Computed values

PET-MAD-S 1.6+D3(BJ) (machine-learned potential) gives WMoSe2Te2 (Imm2) a Hill shear modulus of 25.88 GPa, an E_VRH of 63.33 GPa and a polycrystalline Poisson's ratio ν (Hill average) of 0.224.

PET-MAD-S 1.6 (machine-learned potential) gives Cd3HgTe4 (P-43m) a Hill shear modulus of 9.07 GPa, an E_VRH of 25.18 GPa, an energy of mixing ΔE_mix (reference states: CdTe and HgTe, both in space group F-43m) of 1.209 meV/atom, a polycrystalline Poisson's ratio ν (Hill average) of 0.389, a polycrystalline longitudinal elastic wave velocity v_l of 2.840 km s⁻¹ and an aggregate shear-wave velocity V_S of 1.213 km s⁻¹.

SevenNet-l3i5 (machine-learned potential) predicts that Ga2CO (P3m1) has a Hill shear modulus of 53.50 GPa, an E_VRH of 141.6 GPa, a c11 of 240.1 GPa, a c12 of 136.2 GPa, a c13 of 79.52 GPa and a c33 of 171.2 GPa.

DFT (PBE) gives tetragonal Au2Na5KO2 (I4/mmm, #139) a Hill shear modulus of 21.77 GPa, an E_VRH of 53.84 GPa and an ω_max(Γ) of the simulation cell of 351.4 cm^-1.

SevenNet-l3i5 (machine-learned potential) predicts that monoclinic Ga2InAlO6 (Cm, #8) has a Hill shear modulus of 47.49 GPa, an E_VRH of 128.1 GPa, an ω_max(Γ) of the simulation cell of 758.3 cm^-1 and an energy of mixing ΔE_mix (reference states: InGaO3 and AlGaO3, both in space group Cm) of 54.37 meV/atom.

PET-OMat-S (machine-learned potential) predicts that orthorhombic Co9Nb2Ti (Cmmm, #65) has a Hill shear modulus of 106.5 GPa, an E_VRH of 271.8 GPa and an ω_max(Γ) of the simulation cell of 262.0 cm^-1.

MACE-MPA-0 (machine-learned potential) predicts that cubic NbTaTl6Se8 (P-43m, #215) has a Hill shear modulus of 7.20 GPa, an E_VRH of 19.43 GPa, an ω_max(Γ) of the simulation cell of 287.0 cm^-1, an energy of mixing ΔE_mix (reference states: Tl3NbSe4 and Tl3TaSe4, both in space group I-43m) of 0.454 meV/atom, a polycrystalline Poisson's ratio ν (Hill average) of 0.350 and a polycrystalline longitudinal elastic wave velocity v_l of 2.095 km s⁻¹.

PET-OMat-S+D3(BJ) (machine-learned potential) gives trigonal ZrHf3Se8 (P-3m1, #164) a Hill shear modulus of 28.83 GPa, an E_VRH of 69.86 GPa, a c11 of 120.2 GPa, a c12 of 27.11 GPa, a c13 of 12.57 GPa and a c33 of 52.21 GPa.

PET-OMat-S (machine-learned potential) gives monoclinic GaScY6N8 (C2/m, #12) a Hill shear modulus of 93.27 GPa, an E_VRH of 233.6 GPa and a polycrystalline Poisson's ratio ν (Hill average) of 0.252.

GFN1-xTB (tight binding) gives monoclinic Sn4Si3Ge (Cm, #8) a Hill shear modulus of 20.20 GPa, an E_VRH of 54.57 GPa, an ω_max(Γ) of the simulation cell of 453.6 cm^-1, an energy of mixing ΔE_mix (reference states: SnGe and SnSi, both in space group Imm2) of -49.31 meV/atom, a polycrystalline Poisson's ratio ν (Hill average) of 0.350 and a Vickers hardness predicted by an empirical model of 3.051 GPa.

DFT (PBE) gives orthorhombic Al4As3Sb (Amm2, #38) a Hill shear modulus of 36.22 GPa and an E_VRH of 90.85 GPa.

SevenNet-l3i5 (machine-learned potential) gives rhombohedral CuAgLi4Sb2 (R3m, #160) a Hill shear modulus of 12.62 GPa, an E_VRH of 34.83 GPa, a c11 of 75.77 GPa, a c12 of 40.17 GPa, a c13 of 30.76 GPa and a c33 of 81.00 GPa.

PET-OMat-S+D3(BJ) (machine-learned potential) gives rhombohedral Hf3S5Se (R3, #146) a Hill shear modulus of 25.71 GPa, an E_VRH of 62.88 GPa, a c11 of 138.5 GPa, a c12 of 32.72 GPa, a c13 of 7.61 GPa and a c33 of 38.81 GPa.

MACE-MPA-0 (machine-learned potential) gives orthorhombic GePb2SiC3Sn (Pmm2, #25) a Hill shear modulus of 34.12 GPa, an E_VRH of 90.52 GPa, an ω_max(Γ) of the simulation cell of 577.9 cm^-1, an energy of mixing ΔE_mix (reference states: GeSi3C3Sn and GePb3C3Sn, both in space group Pmm2) of 28.72 meV/atom, a polycrystalline Poisson's ratio ν (Hill average) of 0.327 and a polycrystalline longitudinal elastic wave velocity v_l of 4.214 km s⁻¹.

PET-OMat-S (machine-learned potential) gives tetragonal NbTiHfN3 (I4mm, #107) a Hill shear modulus of 119.0 GPa, an E_VRH of 309.8 GPa, a c11 of 460.3 GPa, a c12 of 230.4 GPa, a c13 of 127.2 GPa and a c33 of 456.1 GPa.

PET-OMat-S (machine-learned potential) gives cubic AlRu2Mo (Fm-3m, #225) a Hill shear modulus of 72.72 GPa, an E_VRH of 197.9 GPa, a c11 of 298.2 GPa, a c12 of 206.8 GPa and a c44 of 99.29 GPa.